Si(111), with one H on each top Si atom, reaction Si-H* + MoO2Cl2 → Si-MoO2Cl* + HCl (ligand exchange on a hydrogen-ended surface), 1.15 nm² cell | HSE06-D3(BJ)//r²SCAN+rVV10 with a ωB97M-V cluster correction (remark: not checked against measurements) | adsorption energy before reaction (negative if bound) -0.44 eV | reaction energy (from the separated reactants to the separated products) 0.39 eV | reaction energy (from the separated reactants to the adsorbed products, before desorption) 0.17 eV | desorption energy of the gaseous product 0.22 eV
amorphous SiO$_{2}$ with 4.1 OH/nm², reaction O-H* + Hf(NEtMe)4 → O-Hf(NEtMe)3* + HNEtMe (first ligand exchange), 1.45 nm² supercell | ωB97M-V//r²SCAN+rVV10 (remark: not checked against measurements; one patch of a glass that a learned potential made) | adsorption energy before reaction (negative if bound) -1.42 eV | reaction energy (from the separated reactants to the separated products) -2.05 eV | reaction energy (from the separated reactants to the adsorbed products, before desorption) -2.51 eV | desorption energy of the gaseous product 0.46 eV